Computed values

At the RPBE//rev-vdW-DF2 level, the reaction Ru(chd)(CO)3* → Ru(CO)3* + chd* on Ru(0001) precovered with 3.8 CO per nm² (1.59 nm² cell, chd: 1,3-cyclohexadiene) (remark: only an estimate, as no saddle converged; the clean surface's value is doubtful) shows an energy of the transition state less that on the clean surface, both relative to the gas of 0.77 eV.